Calculated properties

Formula & Space group & Functional & Energy of formation [eV per atom] & experiment \\
\hline
CsBaAu4 & P6/mmm & r2SCAN meta-GGA & -0.57 & - \\
PbTh3Si4O16 & C222 & r²SCAN+rVV10 & -3.22 & - \\
RbLiO & P4/nmm & HSE06+D3 & -1.56 & - \\
LuRu2 & Fd-3m & r2SCAN meta-GGA & -0.34 & - \\
Sc4Rh7Ge6 & Im-3m & r2SCAN meta-GGA & -0.98 & - \\
BaInGeH & P63mc & r²SCAN+rVV10 & -0.56 & - \\
KIr2B2H & I4mm & r2SCAN meta-GGA & -0.38 & - \\
BaSbO2Cl & Cmcm & r²SCAN+rVV10 & -2.39 & - \\
U2CoSb4 & P-4m2 & r2SCAN meta-GGA & -0.51 & - \\
potassium lutetium sulfide & R-3m & r²SCAN+rVV10 & -2.16 & - \\
CsPt2B2 & I4/mmm & r²SCAN+rVV10 & -0.08 & - \\
BaRh2 & Fd-3m & GGA-PBE & -0.11 & - \\
Ni6InSb & P4/mmm & r2SCAN meta-GGA & -0.09 & - \\
EuSi2S2 & P-3m1 & r2SCAN meta-GGA & -1.10 & - \\
Tl2AlTeI3 & P21 & r²SCAN+rVV10 & -0.64 & - \\
TiZn & P4/mmm & r2SCAN meta-GGA & -0.27 & - \\
KRu2As2 & I4/mmm & r²SCAN+rVV10 & -0.46 & - \\
LiIr3B4 & P63/m & r2SCAN meta-GGA & -0.30 & - \\
LaOsSi & P4/nmm & r2SCAN meta-GGA & -0.71 & - \\
Li5NpO6 & C2/m & r²SCAN+rVV10 & -2.48 & - \\
L12 TaIr3 & - & GGA-PBE & -0.69 & - \\
La3Au4Ge4 & Pmmn & GGA-PBEsol & -0.77 & - \\
alpha-platinum dioxide & P-3m1 & r²SCAN+D4 & -0.59 & PtO2 (phase not stated): formation enthalpy -133.98 kJ/mol (298 K) \\
Pd2ZnH2 & I4/mmm & GGA-PBE & -0.21 & - \\